Within r2SCAN+U, V₂CoCaO₅ (C222₁, orthorhombic) is found to have a theoretical energy band gap of 1.10 eV.